First-principles data

[DFT (r2SCAN)] CaSiB in P-6m2: share of sunlight that a flat surface absorbs = 59 %, plasmonic quality −ε1/ε2 at 555 nm = 0.00, reflectance at 555 nm = 24 %, transmittance of daylight through a film 10 nm thick = 63 %, contrast of the reflectance between polarisations at 555 nm = 2 points, ratio of the second-greatest to the greatest of the three principal plasma energies = 1
[DFT (PBEsol)] LaBe2Ga2 in I4/mmm, no. 139: calculated band gap = 0.00 eV
[r2SCAN+rVV10] zinc nitrate (Zn(NO3)2) in R-3, no. 148: change of the mean refractive index with pressure = 9.91 10⁻³ per GPa, largest stress-optic coefficient = 19.6 per TPa, largest acousto-optic figure of merit for longitudinal sound = 6.32 10⁻¹⁵ s³/kg, largest Brillouin figure n⁷p²/ρv = 205.9 10⁻⁹ m² s/kg
[r2SCAN+rVV10] Li4Sr3Ge2Sb2 in Immm, no. 71: calculated least direct gap = 0.32 eV